Computed values

Tricarbonyl(1,3-cyclohexadiene)ruthenium adsorbed on a full inhibitor layer of (dimethylamino)trimethylsilane (bound by SiMe3(NMe2) + H* → SiC3H9* + C2H7N; 2.8 per nm²), less one molecule per cell, on amorphous SiO2 film surface with an areal OH density of 4.1/nm² (1.45 nm² cell, gas at 10 Pa) was studied in transition-state theory on r2SCAN+rVV10 (remark: not checked against measurements; one patch of a glass that a learned potential made; the slab has a lower form; with estimated vibrations), where its log10 of the equilibrium fractional coverage by the intact molecule, ignoring reactions (250 °C) equals -8.4.